Relaxed structures from a DFT study of an O vacancy near the interface of Al2O3/SiO2 on Si(001)

They can include metastable forms and reference structures, such as a clean host or a free molecule. Learned potentials proposed many of the starting structures, and made any amorphous part.

A periodic cell (Al84H8O237Si236), relaxed in HSE06:
565
Lattice="10.8885 10.8885 0 -10.8885 10.8885 0 -0.3053 0.1939 35.7492" pbc="T T T"
Si -3.789 7.096 0.097
Si -3.77 17.974 0.097
Si 0.826 6.347 0.328
Si 1.074 17.451 0.286
Si -1.633 9.371 0.413
Si 9.266 9.376 0.425
Si -4.267 12.031 0.439
Si -0.867 4.544 0.501
Si 4.463 10.021 0.539
Si 6.734 12.106 0.524
Si 3.625 14.423 0.539
Si -7.287 14.461 0.55
Si -1.03 15.156 0.527
Si -6.566 9.957 0.56
Si 2.019 12.643 0.627
Si -8.893 12.695 0.619
Si -5.402 8.166 1.541
Si 5.528 8.184 1.538
Si 2.637 5.434 1.606
Si -2.666 5.571 1.617
Si -0.003 8.166 1.641
Si 2.71 16.311 1.606
Si -2.697 16.408 1.604
Si 0.137 2.787 1.705
Si -5.442 13.62 1.738
Si 0.021 19.092 1.653
Si -2.729 10.895 1.79
Si 8.188 10.875 1.845
Si 0.177 13.6 1.762
Si 5.464 13.633 1.775
Si -8.022 11.043 2.015
Si 2.94 11.023 2.008
Si -6.769 6.812 2.924
Si 4.099 6.832 2.885
Si -1.27 1.412 3.034
Si -4.02 4.178 2.99
Si 1.413 9.537 3.015
Si -1.286 12.267 3.043
Si -4.047 15.043 2.987
Si -1.34 17.737 3.049
Si 1.404 4.138 3.149
Si -1.357 6.885 3.094
Si -4.096 9.501 3.077
Si 6.813 9.483 3.108
Si -9.498 9.555 3.06
Si 1.429 15.027 3.137
Si -6.654 12.353 3.313
Si 4.254 12.353 3.336
Si -5.43 16.394 4.34
Si -2.659 2.783 4.367
Si -5.403 5.506 4.367
Si 0 5.49 4.448
Si -8.106 8.169 4.363
Si 2.783 8.17 4.356
Si -10.84 10.934 4.424
Si 0.056 10.902 4.404
Si -2.665 13.664 4.362
Si 0.013 16.369 4.433
Si -2.704 8.219 4.462
Si -5.354 10.871 4.524
Si 5.549 10.864 4.54
Si -8.105 13.711 4.53
Si 2.795 13.714 4.535
Si -2.676 19.073 4.451
Si -1.336 4.112 5.8
Si -4.063 6.843 5.782
Si 1.414 6.84 5.756
Si -6.775 9.524 5.8
Si 4.112 9.521 5.799
Si -1.313 9.578 5.789
Si -9.482 12.291 5.801
Si -3.974 12.286 5.78
Si 1.403 12.284 5.782
Si 6.923 12.288 5.786
Si -1.334 14.996 5.786
Si -6.735 15.074 5.816
Si 4.167 15.069 5.826
Si -4.065 17.716 5.763
Si 1.413 17.724 5.755
Si -1.317 20.464 5.784
Si -2.698 5.486 7.143
Si 0.057 8.201 7.119
Si -8.127 10.916 7.14
Si 2.759 10.916 7.134
Si 5.528 13.646 7.12
Si -5.367 13.65 7.11
Si -2.7 16.367 7.13
Si 0.059 19.093 7.114
Si 0.046 2.759 7.165
Si 2.764 5.512 7.164
Si -5.405 8.187 7.173
Si 5.487 8.18 7.161
Si -2.646 10.941 7.168
Si 8.243 10.935 7.171
Si 0.046 13.641 7.153
Si 2.767 16.399 7.163
Si -1.292 1.387 8.532
Si -4.049 4.129 8.5
Si 1.413 4.135 8.523
Si -1.306 6.846 8.487
Si -6.78 6.854 8.538
Si 4.113 6.853 8.534
Si -9.478 9.547 8.49
Si 1.41 9.549 8.489
Si -4.022 9.564 8.511
Si 6.86 9.562 8.508
Si -6.74 12.291 8.464
Si -1.292 12.279 8.53
Si 4.146 12.287 8.464
Si -4.05 15.015 8.492
Si 1.414 15.017 8.516
Si -1.31 17.734 8.475
Si -2.667 2.786 9.828
Si -5.426 10.908 9.846
Si 5.459 10.906 9.848
Si -8.07 13.661 9.848
Si -2.668 13.676 9.824
Si 2.817 13.656 9.849
Si -5.432 5.467 9.868
Si 0.05 5.515 9.884
Si -8.139 8.213 9.891
Si -2.645 8.201 9.875
Si 2.753 8.214 9.888
Si -10.823 10.881 9.861
Si 0.065 10.881 9.861
Si -5.43 16.354 9.865
Si 0.048 16.402 9.873
Si -2.648 19.088 9.868
Si -9.416 12.243 11.138
Si 1.474 12.237 11.143
Si -4.057 12.315 11.118
Si 6.828 12.316 11.121
Si -1.326 4.139 11.205
Si -4.057 6.832 11.182
Si -1.324 15.03 11.2
Si -4.055 17.72 11.18
Si 1.406 6.878 11.285
Si -6.78 9.55 11.254
Si -1.248 9.515 11.272
Si 4.109 9.548 11.258
Si -6.776 15.038 11.288
Si 4.11 15.038 11.288
Si 1.4 17.763 11.282
Si -1.253 20.403 11.266
Si 0.133 2.746 12.416
Si -2.674 10.976 12.417
Si 8.212 10.974 12.417
Si 0.133 13.635 12.413
Si -2.732 5.488 12.562
Si -5.413 8.149 12.58
Si 5.48 8.149 12.58
Si -8.146 10.918 12.607
Si 2.743 10.91 12.617
Si -5.361 13.639 12.552
Si 5.527 13.645 12.557
Si -2.728 16.377 12.558
Si 2.734 5.529 12.687
Si 2.73 16.416 12.685
Si 0.099 8.182 12.767
Si 0.089 19.069 12.76
Si -1.277 1.444 13.699
Si -4.02 9.627 13.744
Si 6.871 9.626 13.749
Si -1.271 12.331 13.7
Si 1.3 4.09 13.931
Si -6.759 12.309 13.874
Si 4.13 12.31 13.875
Si 1.298 14.977 13.931
Si -4.017 4.089 13.972
Si -1.375 6.732 14.011
Si -4.011 14.968 13.958
Si -1.38 17.622 14.015
Si -6.726 6.837 14.098
Si 4.172 6.835 14.098
Si -9.43 9.636 14.15
Si 1.47 9.625 14.176
Si -2.217 3.063 15.084
Si -2.493 8.51 15.082
Si -5.478 10.812 15.11
Si 5.415 10.819 15.111
Si -2.213 13.95 15.082
Si -2.497 19.398 15.097
Si -0.542 4.86 15.209
Si -0.317 10.833 15.224
Si 10.566 10.833 15.221
Si -7.961 13.846 15.175
Si 2.926 13.843 15.175
Si -0.542 15.749 15.208
Si -5.627 15.994 15.335
Si 3.211 8.548 15.441
Si -7.703 8.562 15.412
O -1.271 9.529 15.37
Si 5.25 16.004 15.354
O -1.272 20.415 15.378
O -6.503 9.636 15.6
O 4.394 9.643 15.607
O -6.854 14.961 15.597
O 4.028 14.962 15.598
H -4.833 11.417 16.301
H 6.063 11.427 16.299
O -2.591 13.118 16.465
O 8.297 13.114 16.466
H -0.151 5.177 16.611
O -3.16 8.338 16.57
O 7.729 8.338 16.589
O -8.554 13.267 16.582
O 2.338 13.258 16.582
H -0.151 16.064 16.61
O -0.45 0.661 16.693
O -0.452 11.549 16.695
O -5.072 16.25 16.841
O -5.111 5.374 16.87
O -8.024 8.207 16.995
O 2.947 8.167 17.032
Si -1.7 12.23 17.503
Si 9.188 12.224 17.502
O -3.011 6.246 18.05
Si -2.805 7.826 18.033
O -3.002 17.13 18.07
Si -2.797 18.711 18.05
O -7.067 10.414 18.232
O 3.834 10.403 18.242
Si -8.314 13.277 18.168
Si 2.583 13.266 18.168
Si -4.387 5.427 18.302
O -2.571 11.178 18.347
O 8.321 11.168 18.345
Si -4.381 16.305 18.285
Si -7.662 8.916 18.4
Si 3.267 8.898 18.438
O -1.077 2.432 18.516
O -6.746 12.902 18.541
O 4.152 12.891 18.539
O -1.07 13.327 18.512
O -1.317 8.056 18.626
O -1.305 18.948 18.63
O 2.302 3.84 18.854
O -9.265 12.189 18.881
O 1.633 12.178 18.881
O 2.313 14.718 18.854
O -3.953 4.024 18.977
O -3.955 14.905 18.971
O 7.09 8.647 19.149
O -3.812 8.661 19.112
O 1.846 9.013 19.232
O -9.06 9.055 19.232
Si -6.569 11.494 19.307
Si 4.33 11.488 19.313
O 5.67 6.154 19.405
O -6.706 8.227 19.444
O -5.185 6.162 19.451
O 4.218 8.276 19.536
Al -3.293 10.363 19.681
Al 7.608 10.361 19.687
O -5.064 11.127 19.881
O 5.837 11.124 19.89
Al -5.172 7.767 20.027
Si -0.946 2.713 20.072
Al 5.743 7.722 20.064
Si -0.939 13.608 20.07
O 0.09 3.912 20.286
Si -1.225 8.022 20.254
O 0.104 14.801 20.286
Si -1.205 18.91 20.258
Si 1.705 4.034 20.352
Si 1.719 14.917 20.352
Si -3.822 3.799 20.573
O -1.73 9.549 20.614
O 9.18 9.549 20.622
Al -9.354 11.911 20.575
Al 1.536 11.91 20.575
Si -3.82 14.685 20.567
O -7.409 11.591 20.742
O 3.491 11.59 20.746
O -2.348 13.985 20.749
O -0.347 1.328 20.82
O -2.355 3.088 20.754
Si 1.552 8.772 20.771
O -0.346 12.218 20.814
Si 1.564 19.666 20.771
O -1.977 6.803 20.907
O 0.247 7.892 20.865
O -1.964 17.692 20.902
O 0.268 18.77 20.867
O 2.137 5.419 20.959
O -4.984 13.7 21.042
O 5.901 13.7 21.042
O 2.169 16.298 20.959
O 2.137 2.668 21.244
O 2.143 13.55 21.245
O 7.796 11.347 21.291
O -3.098 11.359 21.281
Al -4.66 12.063 21.41
Al 6.238 12.066 21.415
O -9.51 10.268 21.497
O 1.384 10.268 21.486
Al -1.413 10.979 21.637
Al 9.485 10.976 21.65
O -3.738 15.931 21.632
O -3.732 5.031 21.655
O -4.888 8.136 21.684
O 6.049 7.955 21.756
O 2.511 8.146 21.935
O 2.544 19.041 21.917
Al -2.083 5.619 22.162
Al 2.836 6.381 22.183
Al -7.351 12.81 22.235
Al 3.545 12.802 22.235
Al -2.095 16.513 22.16
Al 2.867 17.274 22.173
O 4.458 5.824 22.511
O 4.489 16.712 22.525
O -5.757 12.032 22.783
O 5.144 12.035 22.789
O -1.028 4.517 22.904
O -1.037 15.412 22.899
Al -4.641 16.846 23.041
Al -4.619 5.902 23.088
Al -8.553 9.929 23.065
Al 2.344 9.912 23.056
Al -5.333 8.643 23.233
Al 5.565 8.62 23.25
O -0.902 10.876 23.241
O 9.987 10.884 23.257
O -8.305 11.712 23.379
O 2.593 11.699 23.379
O 4.041 9.53 23.514
O -7.543 14.046 23.549
O 3.345 14.039 23.548
O -2.826 6.413 23.568
O -6.867 9.534 23.574
O -2.834 17.325 23.554
O 2.316 5.825 23.79
O 2.328 16.718 23.777
Al 4.002 4.763 23.931
Al 3.995 15.643 23.937
O -4.502 10 24.091
O 6.389 9.985 24.098
O -5.022 15.432 24.063
O 5.865 15.396 24.09
Al -5.967 11.005 24.176
Al 4.915 10.986 24.163
O 0.495 13.347 24.247
O 0.492 2.461 24.265
O -5.079 7.276 24.266
O 5.788 7.267 24.3
Al -0.779 3.739 24.39
Al -0.778 14.625 24.377
Al -0.716 1.155 24.497
O -0.154 7.521 24.477
Al -0.712 12.039 24.477
Al -8.692 13.076 24.524
Al 2.196 13.065 24.519
O -0.156 18.412 24.472
O -9.237 9.421 24.617
O 1.664 9.414 24.618
Al -1.884 7.195 24.806
Al 1.031 17.164 24.84
Al -1.888 18.089 24.796
O -1.936 2.363 24.921
Al 1.029 6.274 24.858
O -1.932 13.246 24.897
O -2.056 8.935 25.028
O -2.058 19.828 25.038
Al -0.143 9.255 25.234
Al -0.145 20.147 25.24
O -0.071 4.967 25.437
O -0.062 15.852 25.421
Al -3.563 9.625 25.537
Al 7.319 9.618 25.555
O 4.091 4.719 25.709
Al -7.742 9.384 25.658
Al 3.127 9.386 25.693
O 4.151 10.938 25.747
O -11.016 11.039 25.743
O -0.117 11.036 25.722
O 4.082 15.59 25.713
O -6.733 10.957 25.756
Al -4.963 15.142 25.797
Al 5.913 15.124 25.827
O -7.128 7.758 25.913
O 3.75 7.767 25.936
Al -5.483 7.202 25.994
Al 5.391 7.193 26.023
O -5.113 13.205 25.971
O 5.772 13.191 25.996
Al -3.259 13.021 26.206
Al 7.627 13.011 26.235
O -8.226 13.072 26.228
O 2.656 13.054 26.225
O -3.191 11.128 26.305
O 7.692 11.119 26.328
O -3.3 3.918 26.414
O -3.283 14.819 26.368
O 1.48 6.553 26.546
O -2.039 6.742 26.531
O 1.488 17.436 26.528
O -2.041 17.631 26.521
O -4.653 8.67 26.614
O 6.232 8.662 26.637
O -4.608 5.853 26.707
O -4.608 16.735 26.728
Al -6.565 12.606 26.829
Al 4.313 12.589 26.832
O -0.159 9.066 27.045
O -0.152 19.945 27.047
Al 0.27 5.345 27.224
Al 0.27 16.236 27.205
Al 3.323 4.692 27.256
Al -2.917 5.384 27.334
O -8.387 9.205 27.318
O 2.484 9.205 27.348
Al 3.311 15.577 27.256
Al -2.912 16.269 27.32
Al -10.718 10.982 27.479
Al 0.166 10.991 27.461
Al 2.63 18.33 27.536
O 1.643 4.219 27.567
Al 2.622 7.44 27.56
O 1.633 15.105 27.565
O -0.065 2.062 27.731
Al -1.294 7.931 27.739
O -0.065 12.955 27.685
Al -1.294 18.812 27.731
O -1.239 4.508 27.842
O -1.244 15.401 27.821
Al 1.658 2.409 27.881
Al 1.654 13.299 27.877
O 3.894 6.2 27.974
O -2.788 12.798 27.95
O 8.107 12.782 27.977
O -6.699 14.207 27.995
O 4.168 14.196 27.997
O 3.889 17.081 27.965
Al -2.772 10.967 28.053
Al 8.12 10.952 28.075
O -9.122 11.46 28.067
O 1.754 11.462 28.081
O -2.713 8.914 28.224
O 8.179 8.898 28.245
Al -4.492 8.762 28.419
Al 6.398 8.75 28.442
O -6.53 11.598 28.41
O 4.348 11.58 28.417
Al -1.425 13.744 28.422
Al -1.43 2.854 28.458
O -0.33 6.618 28.507
Al -7.851 10.351 28.49
Al 3.013 10.351 28.521
O -0.324 17.501 28.488
O 9.778 10.828 28.719
O -1.116 10.863 28.704
O -6.249 9.037 28.877
O 4.634 9.017 28.9
O -4.222 10.717 28.993
O 6.661 10.705 29.009
O -2.822 5.749 29.324
O -2.806 16.633 29.342
O -4.865 7.128 29.399
O 6.041 7.128 29.435
O 2.307 7.225 29.432
O 2.313 18.124 29.413
O 2.272 2.726 29.677
Al -1.003 5.291 29.673
Al -6.767 6.714 29.685
Al 4.129 6.717 29.699
Si -5.421 11.584 29.707
Si 5.459 11.575 29.713
O 2.254 13.61 29.682
Al -0.988 16.178 29.665
Al -6.84 14.149 29.767
Al 4.031 14.144 29.77
O -1.522 14.419 30.048
O -1.54 3.551 30.079
O 0.803 4.83 30.246
O 2.821 9.85 30.225
O -8.051 9.877 30.202
O -5.522 13.089 30.222
O 5.352 13.083 30.22
O 0.802 15.722 30.246
Si -0.937 10.732 30.345
O 4.119 5.007 30.439
Si -3.792 6.48 30.443
Si 9.954 10.747 30.365
O 4.108 15.893 30.434
Si -6.568 9.234 30.506
Si 4.314 9.225 30.526
Si -3.772 17.354 30.47
O -1.176 9.172 30.63
Al 1.215 6.664 30.744
O 0.562 11.026 30.701
O -10.321 11.053 30.693
Al 1.231 17.582 30.735
O -1.21 20.104 30.73
Si 1.4 3.434 30.935
O -5.739 10.55 30.939
O -1.95 11.777 30.948
O 8.939 11.816 30.923
Si 1.381 14.323 30.94
O -0.653 6.608 31.021
O 5.129 10.551 30.951
O -0.623 17.522 30.995
O -3.048 7.672 31.229
O -6.544 7.81 31.162
O 4.341 7.803 31.187
O -3.021 18.52 31.29
Al -1.428 2.492 31.498
Si -1.5 7.91 31.549
Al 1.665 10.047 31.524
Al -9.181 10.12 31.515
Al -1.449 13.369 31.474
Si -1.474 18.789 31.588
O 0.291 2.661 31.735
O -4.302 5.617 31.719
O 0.268 13.553 31.741
O -4.3 16.48 31.732
O 2.722 3.6 31.925
O 2.705 14.493 31.928
Si 3.396 5.076 31.993
O 2.248 6.136 32.03
O 1.139 8.386 32.006
Si 3.387 15.966 31.989
O 2.248 17.037 32.026
O 1.195 19.328 31.951
O -8.29 10.941 32.721
O -2.57 13.746 32.675
O -2.475 2.81 32.774
O 2.506 10.862 32.754
O 4.473 5.313 33.135
O -1.149 8.119 33.109
O 4.473 16.194 33.125
O -1.053 18.931 33.144
Si -4.83 5.556 33.289
Si -4.827 16.439 33.301
Si 0.435 8.247 33.511
Si 0.518 19.256 33.465
O -4.238 4.27 34.013
O 0.643 20.774 34
Si -3.134 14.001 34.113
O -4.251 15.163 34.056
Si -2.973 3.281 34.18
O 0.725 9.662 34.219
Si -8.878 10.779 34.19
O -4.561 6.78 34.333
Si 2.021 10.669 34.252
O -4.549 17.674 34.331
O 0.821 7.035 34.505
O 1.149 18.249 34.548
O -3.853 12.738 34.824
O -1.747 4.111 34.852
O 1.542 12.059 34.925
O -9.314 12.168 34.883
H 3.685 14.848 34.874
H -7.247 14.887 34.88
O 3.173 9.85 35.044
H -1.41 10.319 35.011
H 9.475 10.331 35.023
O -1.916 14.498 35.04
O -7.871 9.845 35.057
O 7.359 12.962 35.111
O -3.013 8.471 35.558
O 7.907 8.453 35.573
O -5.712 11.148 35.723
O 5.305 11.24 35.693
O -0.322 16.485 35.674
